1. bare TiN(100) surface, reaction RuCpEt(CO)2 → Ru(C5H5)Et(CO)* + CO* (RuCpEt(CO)2 = dicarbonyl(cyclopentadienyl)(ethyl)ruthenium), 1.16 nm² cell: r2SCAN+rVV10 Bader charge of the reacting Ti atom at the transition state 1.86 e, Bader charge of the reacting Ru atom at the transition state 0.50 e, Bader charge of the reacting C atom at the transition state 0.75 e
2. bare ruthenium(0001), reaction RuO4 → RuO4* (between the inhibitors) at a full inhibitor layer of 1-octanethiol (bound by OctSH → C8H17S* + ½ H2; 5.7 per nm²), 1.57 nm² cell, gas at 10 Pa: transition-state theory on optB88-vdW//r2SCAN+rVV10 (remark: not checked against measurements; from a constrained structure, not a true saddle; the adsorbed precursor is ionized, so this holds only at about one per cell; the inhibitors move aside, over an unknown barrier; the top may be a constrained point on the way into the layer; with estimated vibrations) log10 of the net rate per site in s⁻¹, ignoring competing reactions (150 °C) -2.4, log10 of the net rate per site in s⁻¹, ignoring competing reactions (250 °C) -1.8, log10 of the net rate per site in s⁻¹, ignoring competing reactions (350 °C) -1.4
3. bare copper(111), tris(dimethylamino)silane adsorbed on a full inhibitor layer of butanethiol (bound by BuSH → C4H9S* + ½ H2; 6.1 per nm²), 1.48 nm² cell, gas at 10 Pa: transition-state theory on rev-vdW-DF2//r2SCAN+rVV10 (remark: not checked against measurements; with estimated vibrations) log10 of the equilibrium fractional coverage by the intact molecule, ignoring reactions (250 °C) -11.3
4. H-capped germanium (100)-(2×1) surface, one H on each atom of the dimers, reaction MoCl5 → MoCl4* + Cl*, 1.28 nm² cell: rev-vdW-DF2//r2SCAN+rVV10 (remark: r2SCAN+rVV10 missed its lab check on barriers; a lower path may exist; an electron probably moves on adsorption) activation barrier (from the adsorbed state) 1.06 eV
5. amorphous InGaZnO4 with 6.9 OH per nm², reaction HfCl4 → HfCl3* + Cl* at a full inhibitor layer of butanethiol (bound by BuSH + OH* → C4H9S* + H2O; 5.2 per nm²), 1.16 nm² cell: r2SCAN+rVV10 (remark: not checked against measurements; a surface atom is drawn up, over an unknown barrier; one patch of a glass that a learned potential made; the slab has a lower form; the top may be a constrained point on the way into the layer) transition-state energy (relative to the separated reactants) 0.41 eV, shift of the transition-state energy by the inhibitor (inhibited less uninhibited surface, each at its best site) 2.25 eV
6. OH-terminated amorphous Al2O3 (7.2 OH nm⁻²), H2 adsorbed on a full inhibitor layer of butyltrihydroxysilane (bound by Si(nBu)(OH)3 + OH* → SiC4H11O3* + H2O; 3.6 per nm²), 1.11 nm² cell: r2SCAN+rVV10 (remark: one patch of a glass that a learned potential made; the slab has a lower form) shortest distance from the molecule's H to the surface's H 2.52 Å, net Bader charge of the adsorbed molecule 0.00 e
7. amorphous MoO3 with 4.1 OH/nm² (model of the native oxide on Mo), tricarbonyl(trimethylenemethane)ruthenium adsorbed on a full inhibitor layer of butanethiol (bound by BuSH + OH* → C4H9S* + H2O; 4.1 per nm²), 1.46 nm² cell: transition-state theory on rev-vdW-DF2//r2SCAN+rVV10 (remark: not checked against measurements; one patch of a glass that a learned potential made; with estimated vibrations) Arrhenius activation energy of molecular desorption (250 °C) 0.54 eV, log10 of the rate constant of molecular desorption in s⁻¹ (150 °C) 11.1, log10 of the rate constant of molecular desorption in s⁻¹ (250 °C) 12.4
8. bare molybdenum(110), H2 adsorbed on a full inhibitor layer of trimethylamine (bound by NMe3 → C3H8N* + ½ H2; 3.3 per nm²), 1.54 nm² cell: transition-state theory on r2SCAN+rVV10 (remark: this method missed its lab check on layers' densities and losses) Arrhenius activation energy of molecular desorption (250 °C) 0.01 eV, log10 of the prefactor of molecular desorption in s⁻¹ (250 °C) 13.0, log10 of the rate constant of molecular desorption in s⁻¹ (150 °C) 12.8, log10 of the rate constant of molecular desorption in s⁻¹ (250 °C) 12.8, log10 of the rate constant of molecular desorption in s⁻¹ (350 °C) 12.8, log10 of the rate constant of molecular desorption in s⁻¹ (450 °C) 12.8
9. amorphous HfO2 with 6.7 OH per nm², reaction O-H* + HfCp(OMe)3 → O-Hf(OMe)3* + CpH (HfCp(OMe)3 = (cyclopentadienyl)trimethoxohafnium) at a full inhibitor layer of butanethiol (bound by BuSH + OH* → C4H9S* + H2O; 3.3 per nm²), less one molecule per cell,, 1.19 nm² cell: r2SCAN+rVV10 (remark: not checked against measurements; one patch of a glass that a learned potential made) transition-state energy (relative to the separated reactants) -0.17 eV, activation barrier (from the adsorbed state) 1.39 eV, shift of the transition-state energy by the inhibitor (inhibited less uninhibited surface, each at its best site) 1.49 eV, reaction energy (from the separated reactants to the adsorbed products) -0.87 eV, reaction energy (from the separated reactants to the separated products) -0.48 eV
10. H-capped silicon (100)-(2×1) surface, one H on each atom of the dimers, reaction Si-H* + SnCl4 → Si-SnCl3* + HCl, 1.18 nm² cell, gas at 10 Pa: transition-state theory on optB88-vdW//r2SCAN+rVV10 (remark: r2SCAN+rVV10 missed its lab check on sticking probabilities; an approximate top, which may be no true saddle) log10 of the net rate per site in s⁻¹, ignoring competing reactions (150 °C) -6.9, log10 of the net rate per site in s⁻¹, ignoring competing reactions (250 °C) -5.4, log10 of the net rate per site in s⁻¹, ignoring competing reactions (350 °C) -4.4, log10 of the net rate per site in s⁻¹, ignoring competing reactions (450 °C) -3.7
11. amorphous Ta2O5 with 4.7 OH per nm², carrying the product of O-H* + Ru(cymene)(chd) → O-Ru(cymene)(chd·H)*, reaction Ru(cymene)(chd·H)* + H2 → Ru(chd·H)(H2)* + cymene (with the co-reactant's H-H bond parted), 1.27 nm² cell, gas at 10 Pa: transition-state theory on ωB97M-V//r2SCAN+rVV10 (remark: not checked against measurements; a lower path may exist; an approximate top, which may be no true saddle; an unconfirmed saddle; one patch of a glass that a learned potential made; the slab has a lower form; with estimated vibrations) log10 of the rate constant of the reaction from the adsorbed state in s⁻¹ (250 °C) -1.3
12. amorphous TiO2 surface of 4.1 OH/nm² carrying the O-MoOCl3* product of the MoOCl4 step O-H* + MoOCl4 → O-MoOCl3* + HCl, reaction MoOCl3* + H2 → MoHCl3(OH)*, 1.46 nm² cell: ωB97M-V//r2SCAN+rVV10 (remark: not checked against measurements; one patch of a glass that a learned potential made) activation barrier (from the adsorbed state) 1.95 eV, transition-state energy (relative to the separated reactants) 1.88 eV, reaction energy (from the separated reactants to the adsorbed products) 0.53 eV
13. bare tungsten(110), reaction Hf(NEtMe)4 → C12H31HfN4* + H* (by C-H scission; Hf(NEtMe)4 = tetrakis(ethylmethylamido)hafnium) at a full inhibitor layer of butanethiol (bound by BuSH → C4H9S* + ½ H2; 6.1 per nm²), 1.48 nm² cell: r2SCAN+rVV10 (remark: not checked against measurements; from a constrained structure, not a true saddle) transition-state energy (relative to the separated reactants) 5.64 eV, activation barrier (from the adsorbed state) 6.23 eV, shift of the transition-state energy by the inhibitor (inhibited less uninhibited surface, each at its best site) 9.05 eV
14. model of the native oxide film on cobalt, wurtzite CoO(0001) with bridging OH at a surface density of 5.7 nm⁻², reaction HfCp2Me2 → Hf(C5H5)2Me* + Me* (HfCp2Me2 = bis(cyclopentadienyl)dimethylhafnium), 1.40 nm² cell: r2SCAN+rVV10 (remark: this method missed its lab check on barriers; a lower path may exist) activation barrier (from the adsorbed state) 0.46 eV, transition-state energy (relative to the separated reactants) -0.39 eV
15. methylated amorphous SiO2 (a model of SiOCH), with 2.8 Si-CH3 and 1.4 OH per nm², carrying the product of O-H* + Mo(PhEt)2 → O-Mo(PhEt)(PhEt·H)*, reaction Mo(PhEt)(PhEt·H)* + H2 → Mo(PhEt·H)(H2)* + PhEt (with the co-reactant's H-H bond parted), 1.45 nm² cell, gas at 10 Pa: transition-state theory on HSE06-D3(BJ)//r2SCAN+rVV10 (remark: not checked against measurements; a lower path may exist; an approximate top, which may be no true saddle; its electronic state is in doubt; one patch of a glass that a learned potential made; the precursor's own reaction is doubtful; the slab may have a lower form; with estimated vibrations) log10 of the net rate per site in s⁻¹, ignoring competing reactions (150 °C) -9.8, log10 of the net rate per site in s⁻¹, ignoring competing reactions (250 °C) -7.4, log10 of the net rate per site in s⁻¹, ignoring competing reactions (350 °C) -5.7, log10 of the net rate per site in s⁻¹, ignoring competing reactions (450 °C) -4.5
16. Si0.5Ge0.5(100)-2×1 surface with one chlorine atom bonded to each end of every dimer, reaction Cl* + PH2(tBu) → H* + PH(tBu)Cl (PH2(tBu) = (tert-butyl)phosphine), 1.22 nm² cell, gas at 10 Pa: transition-state theory on optB88-vdW//r2SCAN+rVV10 (remark: r2SCAN+rVV10 missed its lab check on sticking probabilities; a lower path may exist; a lower, reacted state exists; one random arrangement of the alloy; with estimated vibrations) log10 of the net rate per site in s⁻¹, ignoring competing reactions (150 °C) -19.1, log10 of the net rate per site in s⁻¹, ignoring competing reactions (250 °C) -15.4, log10 of the net rate per site in s⁻¹, ignoring competing reactions (350 °C) -12.9, log10 of the net rate per site in s⁻¹, ignoring competing reactions (450 °C) -11.1